Computed values

AgAlTe2 in I-42d, Cr substituting for Al, 1 in 10 by r2SCAN+rVV10 => total spin moment ms of the cell 3 μB, largest local magnetic moment (spin contribution) 3.505 μB
ilmenite-type VCuO3 in R-3, rhombohedral, Pb atom occupying a vanadium lattice site, on 1 of 8 sublattice sites by DFT-PBEsol => total spin moment ms of the cell 1 μB, largest local magnetic moment (spin contribution) 0.172 μB
kesterite-type CZTS, Bi atom occupying a Sn lattice site, on 1 of 5 sublattice sites by DFT-PBEsol (remark: doubtful) => total spin moment ms of the cell 0.444 μB, largest local magnetic moment (spin contribution) 0.032 μB
Li4ZnN2 in R-3m, neutral N vacancy, 28-atom cell by PBEsol+D3(BJ) (remark: doubtful) => total spin moment ms of the cell 0.124 μB, largest local magnetic moment (spin contribution) 0.014 μB
rocksalt lead telluride in Fm-3m, cubic, Re atom occupying a Pb lattice site, doped with 12.5% rhenium by DFT (LDA) (remark: doubtful: the moment doesn't fit the electron count, so bands are partly filled on this k-mesh) => total spin moment ms of the cell 0.639 μB, largest local magnetic moment (spin contribution) 0.405 μB
WCl3Br in Immm, neutral Br interstitial, 30-atom cell by rev-vdW-DF2 (remark: doubtful: the moment doesn't fit the electron count, so bands are partly filled on this k-mesh) => total spin moment ms of the cell 0.547 μB, largest local magnetic moment (spin contribution) 0.143 μB
LiNbO3-type magnesium titanate in R3c, rhombohedral, W atom occupying a Mg lattice site, on 1 of 8 sublattice sites by PBEsol+SOC => total spin moment ms of the cell 1.977 μB, largest local magnetic moment (spin contribution) 1.199 μB, largest single-atom μ_orb (magnitude) 0.211 μB
CrSrF4 in I4/mcm, tetragonal, Cl atom occupying a F lattice site, on 1 of 16 sublattice sites by DFT-r2SCAN => total spin moment ms of the cell 16 μB, largest local magnetic moment (spin contribution) 3.279 μB
M-yttrium tantalate, Re atom occupying a Ta lattice site, on 1 of 4 sublattice sites by DFT-r2SCAN => total spin moment ms of the cell 2 μB, largest local magnetic moment (spin contribution) 0.983 μB
BaLaNO in Pmc21, neutral F interstitial, 32-atom cell by DFT-PBEsol (remark: doubtful: the moment doesn't fit the electron count, so bands are partly filled on this k-mesh) => total spin moment ms of the cell 0.773 μB, largest local magnetic moment (spin contribution) 0.086 μB
Ba2WO5 in Pnma, Ag substituting for W, 1 in 4 by DFT-PBEsol => total spin moment ms of the cell 1 μB, largest local magnetic moment (spin contribution) 0.228 μB
LiAgCl2 in P-4m2, Te substituting for Cl, 1 in 16 by WC => total spin moment ms of the cell 1 μB, largest local magnetic moment (spin contribution) 0.558 μB
GaAuSe2 in P4_2/m, tetragonal, I atom occupying a Se lattice site, on 1 of 16 sublattice sites by AM05 => total spin moment ms of the cell 0.972 μB, largest local magnetic moment (spin contribution) 0.185 μB
SiO2 (silica) in I-42d, tetragonal, Cd atom occupying a Si lattice site, on 1 of 16 sublattice sites by DFT-PBEsol => total spin moment ms of the cell 2 μB, largest local magnetic moment (spin contribution) 0.292 μB
Sr3Al2Hf3O12 in R3, neutral Al vacancy (site 2 of 2), 40-atom cell by r2SCAN+D3(BJ)-ATM => total spin moment ms of the cell 3 μB, largest local magnetic moment (spin contribution) 0.610 μB
BaTiO3 in C2221, Ru substituting for Ti (site 1 of 2), 1 in 6 by PBEsol+U => total spin moment ms of the cell 2 μB, largest local magnetic moment (spin contribution) 1.335 μB